MnCo7 [P4/mmm], +1.2% biaxial strain in the (001) plane
functional: DFT-PBEsol
volume per atom: 11 Å³ per atom

TbMnB4 [Pbam]
functional: DFT-PBE
volume per atom: 10 Å³ per atom